Simulation summary

## Pt2NiGe [Fmmm]
r2SCAN meta-GGA results
Vzz at the Ni nucleus: -4.59 ×10²¹ V/m²
ηQ(Ni): 0.58
magnitude of the Ni quadrupole coupling constant: 18.0 MHz
highest zero-field quadrupole resonance frequency of the Ni nuclei: 9.47 MHz
Vzz at the Ge nucleus: -4.31 ×10²¹ V/m²
ηQ(Ge): 0.94

## Sr2CdBiSb [Cmc21]
r²SCAN+rVV10 results
Vzz at the Cd nucleus: 4.28 ×10²¹ V/m²
ηQ(Cd): 0.54
Vzz at the Bi nucleus: -41.4 ×10²¹ V/m²
ηQ(Bi): 0.23
magnitude of the Bi quadrupole coupling constant: 423 MHz
highest zero-field quadrupole resonance frequency of the Bi nuclei: 70.1 MHz

## hexagonal Hf3Zr3CoAl2 [P-62m]
r2SCAN meta-GGA results
Vzz at the Al nucleus: 2.87 ×10²¹ V/m²
ηQ(Al): 0.00
magnitude of the Al quadrupole coupling constant: 10.2 MHz
highest zero-field quadrupole resonance frequency of the Al nuclei: 3.05 MHz

## Ba3Bi6MgSe13 [P21/m]
r²SCAN+rVV10 results
Vzz at the Mg nucleus: -0.43 ×10²¹ V/m²
ηQ(Mg): 0.74
magnitude of the Mg quadrupole coupling constant: 2.06 MHz
highest zero-field quadrupole resonance frequency of the Mg nuclei: 0.570 MHz